First-principles data

Crystal, Symmetry, Case, Method, Remark, Result
Mg3CrN4, #12, -, PET-OMat-S+D3(BJ) (machine-learned potential), -, enthalpy of formation -0.9 eV/atom
HfZr3Mn4Rh4Ge4, #215, -, LC-ωPBE, doubtful: it includes the strain energy of another functional's geometry, formation energy referenced to the F-43m phases of ZrMnRhGe and HfMnRhGe -0.340 meV per atom
Zr3Al2, #136, "(100)-oriented surface, d_slab = 7.6 Å", r²SCAN, -, nearest-neighbor distance averaged over all atoms 2.789 Å; film thickness (nucleus to nucleus) 6.502 Å; min. internuclear distance 2.658 Å
Pb4SnS4Se, #5, "Sb on the Sn site, 1 out of 5", optB88-vdW, -, theoretical HOMO-LUMO energy gap ΔE_HL 0.000 eV
ordered Cs2.5K0.5Bi, #187, "Rb on the K site, 1 out of 4", MACE-MPA-0 (machine-learned potential), -, substitution energy 0.0 eV
TeSe, #19, "(001)-oriented surface, d_slab = 16.8 Å", AM05, -, E_vac − E_VBM 4.6 eV
Mn2B, #140, "Ag on the Mn site, 1 out of 16", r²SCAN, doubtful, DOS within ~0.4 eV of E_F 0.538 states/eV per atom; spin polarisation in the vicinity of the Fermi level -1.96 %; net spin magnetization integrated over the cell 12.65 μB; highest spin magnetic moment among all atomic sites 2.957 μB
Fe3Pt2Ni5, #123, "(110)-oriented surface, d_slab = 5.5 Å", HSE, -, magnetic moment per atom 1.5 μ_B/atom